First-principles data

compound  case  functional  length of the new Al-N bond in the product [Å]  length of the new H-N bond in the product [Å]
AlN(10-10), with one NH2 on each top Al and one H on each top N  reaction N-AlMe(OiPr)* + NH3 → N-Al(NH2)(OiPr)* + CH4 (co-reactant's ligand exchange; following N-H* + AlMe2(OiPr) → N-AlMe(OiPr)* + CH4; the grafted Al is bonded to one N and one NH2 of the surface), 0.93 nm² cell  r2SCAN+rVV10  1.81  1.03